{"compound": "CuMn2InTe4", "space_group": "I-42m, No. 121", "method": "HSE06", "calculated E_gap [eV]": 1.85}
{"compound": "SiH3Cl", "space_group": "Cmc21", "method": "HSE06+D3", "calculated E_gap [eV]": 6.76}
{"compound": "RbKMgF4", "space_group": "R3m", "method": "PBE0", "calculated E_gap [eV]": 8.42}
{"compound": "SbAsTe2Se", "space_group": "R3m", "method": "r2SCAN+D4", "calculated E_gap [eV]": 0.61}
{"compound": "K2TiP2", "space_group": "Ibam, No. 72", "method": "DD-r2SCANH", "calculated E_gap [eV]": 1.35}
{"compound": "K2NbVS4", "space_group": "Pmma, No. 51", "method": "r2SCAN+rVV10", "calculated E_gap [eV]": 0.76}
{"compound": "Mo2SiS6", "space_group": "Aem2, No. 39", "method": "HSE06", "calculated E_gap [eV]": 2.01}
{"compound": "NaCrVF6", "space_group": "Pc, No. 7", "method": "r²SCAN", "calculated E_gap [eV]": 0.92}